SevenNet-l3i5 (machine-learned potential) predicts that Co3Ir3Rh3Ta2V (space group P-1, no. 2) has a transverse speed of sound in a polycrystal of 2.480 km/s and an elastic Debye temperature of 345.0 K.

SevenNet-0+D3(BJ) (machine-learned potential) gives the As_O defect in ilmenite-type cadmium metastannate (1 of 24 replaced) a substitution energy of 5.01 eV.